Simulation summary

Compound  Space group  System  Theory  Remark  Result  measured
tetragonal Mg2Rh5B2Ge  P4/mbm, tetragonal  aluminum at the germanium position, 1 out of 4  HISS  -  density of states within about 0.4 eV of the Fermi energy 0.141 states/eV per atom  -
tetragonal KLaFe2O6  P4/mmm, tetragonal  neutral potassium on the lanthanum site, 40-atom supercell  DFT (r2SCAN)  doubtful  cell spin magnetic moment 30.3 μ_B  -
Ir2Co  I4/mmm  -  hybrid DFT (HSE06)  -  magnetic moment 0.56 μB/atom  -
cubic AuZnGe  F-43m, cubic  nickel at the zinc position, 1 out of 8  PET-OMat-S (machine-learned potential)  -  ΔE_sub 0.66 eV  -
chalcopyrite copper indium ditelluride  -  aluminum at the indium position, 1 out of 8  DFT (r2SCAN)  -  cell parameter a 6.213 Å; cell parameter along the c axis 12.41 Å; mean dopant–neighbour distance over the 4 closest atoms 2.668 Å; ΔV/V (per-atom volumes) -1.227 %  -
Ruddlesden-Popper distrontium titanate  -  gadolinium at the titanium position, 1 out of 5  GAM  -  cell spin magnetic moment 6 μ_B; maximum atom-resolved spin moment 6.628 μ_B  -
tetragonal Mo5Ag2  I4/mmm, tetragonal  copper at the silver position, 1 out of 10  r2SCAN+SOC  doubtful: it includes the strain energy of another functional's geometry  ΔE_sub -0.33 eV  -
cubic MgGa12  Im-3, cubic  -  hybrid DFT (HSE06)  -  density of states within about 0.4 eV of the Fermi energy 0.349 states/eV per atom  -
tetragonal CaLa2Cu3(110) slab  P4/mmm, tetragonal  10.0 Å thin film  hybrid DFT (HSE06)  -  work function Φ 2.75 eV  -
cubic Fr2PdH6(110) slab  Fm-3m, cubic  9.6 Å thin film  MS1  -  electron affinity 1.30 eV  -
orthorhombic dicalcium stannate (Ca2SnO4)  Imma, orthorhombic  -  DFT-PBEsol  -  calculated largest Eg near the Fermi energy 2.118 eV; calculated HOMO-LUMO gap 2.118 eV  Ca2SnO4 (Pbam): band gap 5.05 eV
trigonal WMoCu2Al8  P312, trigonal  -  optB86b-vdW  -  density of states within about 0.4 eV of the Fermi energy 0.578 states/eV per atom  -